Calculated properties

compound  symmetry  system  method  P-wave velocity VP [km/s]
CsBiSb  C2/m, no. 12  temperature: 600, bands: hse06, carriers: holes, doping: 19  derived from strained cells' stresses (r2SCAN+rVV10)  2.1